Calculations on Bi4Te4SeS (P2/m, monoclinic) with SevenNet-0+D3(BJ) (machine-learned potential) yield an isotropic shear modulus μ (Hill approximation) of 11.91 GPa, a Young's modulus (Voigt–Reuss–Hill average) of 32.54 GPa, a maximum phonon frequency at Γ (simulation cell) of 162.8 cm-1, a mixing energy relative to Bi2Te2Se and Bi2Te2S in the R-3m structure of 1.753 meV atom⁻¹ and a ν (Hill average) of 0.366.